At the transition-state theory on rev-vdW-DF2//r2SCAN+rVV10 level, the reaction MoCl5 → MoCl4* + Cl* on aminated monoclinic HfO2(001), with 3.8 bridging NH2 and 3.8 bridging OH per nm² (1.06 nm² cell, gas at 10 Pa) (remark: this method missed its lab check on sticking probabilities; a higher saddle may lie on the way; an unconfirmed saddle; the adsorbed molecule has a nearly broken bond; the product can fall back, so it assumes a further step that takes 1 s; the saddle may be that of another motion; the slab has a lower form; with estimated vibrations) shows a log10(net TOF / s⁻¹) at 150 °C, without competing reactions of -0.1, a log10(net TOF / s⁻¹) at 250 °C, without competing reactions of -0.8, a log10(net TOF / s⁻¹) at 350 °C, without competing reactions of -2.8 and a log10(net TOF / s⁻¹) at 450 °C, without competing reactions of -4.4. According to transition-state theory on rev-vdW-DF2//r2SCAN+rVV10, the reaction O-H* + MoCl5 → O-MoCl4* + HCl at a full inhibitor layer of (dimethylamino)dimethyl(octyl)silane (bound by SiMe2(nOct)(NMe2) + H* → SiC10H23* + C2H7N; 2.8 per nm²) on amorphous SiO₂ film surface with an areal OH density of 4.1/nm² (1.45 nm² supercell, gas pressure 10 Pa) (remark: not checked against measurements; a higher saddle may lie on the way; an unconfirmed saddle; one patch of a glass that a learned potential made; the separated products may be too high; the slab has a lower form; with estimated vibrations) has a log10(net TOF / s⁻¹) at 250 °C, without competing reactions of -28.0, a log10(net TOF / s⁻¹) at 400 °C, without competing reactions of -21.9 and a log10(net TOF / s⁻¹) at 550 °C, without competing reactions of -18.0. At the transition-state theory on optB88-vdW//r2SCAN+rVV10 level, the reaction C3H7O* → C3H6 + OH* at a full inhibitor layer of isopropanol (bound by iPrOH → C3H7O* + ½ H2; 4.0 per nm²) on bare W(110) surface (1.48 nm² supercell) (remark: r2SCAN+rVV10 missed its lab check on layers' densities and losses; the loss may only thin the layer; with estimated vibrations) shows a log10(net TOF / s⁻¹) at 150 °C, without competing reactions of 1.9, a log10(net TOF / s⁻¹) at 250 °C, without competing reactions of 4.1, a log10(net TOF / s⁻¹) at 350 °C, without competing reactions of 5.6 and a log10(net TOF / s⁻¹) at 450 °C, without competing reactions of 6.7. According to transition-state theory on rev-vdW-DF2//r2SCAN+rVV10, the reaction Mo(CO)6 → Mo(CO)5* + CO* at a full inhibitor layer of benzenethiol (bound by PhSH → C6H5S* + ½ H2; 2.8 per nm²), less one molecule per cell, on bare TiN(100) slab (1.78 nm² supercell, gas pressure 10 Pa) (remark: not checked against measurements; its electronic state is in doubt; the inhibitors move aside, over an unknown barrier; the product can fall back, so it assumes a further step that takes 1 s; with estimated vibrations) has a log10(net TOF / s⁻¹) at 150 °C, without competing reactions of -7.9, a log10(net TOF / s⁻¹) at 250 °C, without competing reactions of -9.4 and a log10(net TOF / s⁻¹) at 350 °C, without competing reactions of -10.4. At the transition-state theory on r2SCAN+rVV10 level, the reaction [C6H6N]* + Cu(hfac)2 → hfac* + [C6H6N]Cu(hfac) (Cu(hfac)2 = bis(hexafluoroacetylacetonato)copper) at a full inhibitor layer of aniline (bound by aniline → C6H6N* + ½ H2; 5.4 per nm²), less one molecule per cell, on bare Cu(111) (1.48 nm² cell, gas at 10 Pa) (remark: not checked against measurements; a product has no bond to the surface, and might desorb; a surface atom is drawn up, over an unknown barrier; crowded by its periodic images; no saddle was found; the products lie above the transition state; with estimated vibrations) shows a log10(net TOF / s⁻¹) at 150 °C, without competing reactions of -28.6, a log10(net TOF / s⁻¹) at 250 °C, without competing reactions of -22.4 and a log10(net TOF / s⁻¹) at 350 °C, without competing reactions of -18.2. At the transition-state theory on r2SCAN+rVV10 level, the reaction C7H18NSi* + H2O → SiMe3(NEt2) + OH* at a full inhibitor layer of (diethylamino)trimethylsilane (bound by SiMe3(NEt2) → SiC7H18N* + ½ H2; 1.9 per nm²) on bare Ru(0001) surface (1.57 nm² supercell, gas pressure 10 Pa) (remark: this method missed its lab check on layers' densities and losses; includes a rearrangement of the surface; other bonds change too; the loss may only thin the layer) shows a log10(net TOF / s⁻¹) at 150 °C, without competing reactions of -4.3, a log10(net TOF / s⁻¹) at 250 °C, without competing reactions of -3.3, a log10(net TOF / s⁻¹) at 350 °C, without competing reactions of -2.5 and a log10(net TOF / s⁻¹) at 450 °C, without competing reactions of -2.0.